First-principles data

At the HSE06 level, Al₅Sb₂As₃ (space group #8) shows a theoretical band gap of 1.56 eV. At the B1WC level, Hg₄MgS₅ (space group #160) shows a theoretical band gap of 0.74 eV. According to r²SCAN, InTaSe4 (space group P2/c) (-1% uniaxial strain along [100]) has a theoretical band gap of 0.00 eV. According to B1WC, LiCNS (space group R3m) has a theoretical band gap of 5.62 eV.